We ran PBEsol on B11SiAs2 (space group P1) (far pair) and found that its calculated widest gap near the Fermi level is 1.693 eV and its calculated gap between filled and empty levels is 0.000 eV.